Computed values

1. LaY3Ag4 (space group P4/mmm): r2SCAN meta-GGA magnetisation μ0M 0.006 T, spin polarisation P(EF) 3 %
2. HfCo2Ga5 (space group I4/mmm): r2SCAN meta-GGA magnetisation μ0M 0.072 T, spin polarisation P(EF) 8 %
3. Li2Fe2Si4O11 (space group P-1): r2SCAN+U magnetisation μ0M 0.44 T
4. Sr2PdAmO6 (space group P21/c): r2SCAN meta-GGA magnetisation μ0M 0.42 T, spin polarisation P(EF) 100 %
5. CeGdO2Br2 (space group P4mm): r2SCAN+rVV10 magnetisation μ0M 0.57 T
6. YbIrSb (space group Pnma): r2SCAN meta-GGA magnetisation μ0M 0.052 T, spin polarisation P(EF) -64 %
7. Gd3Co2Ge3 (space group Cmcm): r2SCAN meta-GGA magnetisation μ0M 1.42 T, spin polarisation P(EF) 7 %
8. Cs4U3Si4O17 (space group Cm): r2SCAN+U magnetisation μ0M 0.093 T